Computed values

| Crystal | Symmetry | Case | Theory | Remark | Result |
|---|---|---|---|---|---|
| hexagonal ordered Ta0.6Nb0.4N | #187 | neutral point defect Vac_Nb, 40-atom cell | r2SCAN+SOC | - | density of states within about 0.4 eV of the Fermi level 0.190 states/eV per atom |
| Zr4TiIn5 | P4/mmm | (110) surface, 8.7 Å film | HSE06 | doubtful: it includes the strain energy of another functional's geometry | surface energy 1.41 J/m2 |
| orthorhombic Pt4TaY2Ge3 | #21 | point defect Au_Pt (site 3 of 3), 1 in 12 | vdW-DF-cx | doubtful: it includes the strain energy of another functional's geometry | substitution energy 1.44 eV |
| Ga3AlAs2Sb2 | P1 | neutral Ga-on-As antisite (next to 1 Al and 3 Ga), 32-atom cell | HSE12s | doubtful: a hybrid seldom loses a moment, so this one has probably kept a false state from its start | net spin moment of the cell 0.000 μB; largest spin moment on one atom 0.000 μB |
| SrSnO3 | Imma | Fe substituting for Sn, 1 in 6 | DD-RSH-CAM | - | net spin moment of the cell 4 μB |
| NbSi3C4 | Pm | neutral F interstitial, 32-atom cell | optB88-vdW | - | density of states within about 0.4 eV of the Fermi level 0.187 states/eV per atom |
| Ca3Au2Ga7 | C2/m | Sc substituting for Ca (16-fold site), 1 in 9 | r²SCAN | - | substitution energy -0.04 eV |
| Rb2CuAuCl6 | I4/mmm | - | HSE06 | - | computed smallest direct gap 1.405 eV |